Simulation summary

InI (Cmcm) by rev-vdW-DF2 => incompressibility 16 GPa
MgLiSn (F-43m) by DFT (r2SCAN) => incompressibility 37 GPa
ZnHgSeTe (R3m) by Stillinger-Weber (force field) => incompressibility 56 GPa
NaCuNb2O6 (R3) by MACE-MPA-0 (machine-learned potential) => incompressibility 128 GPa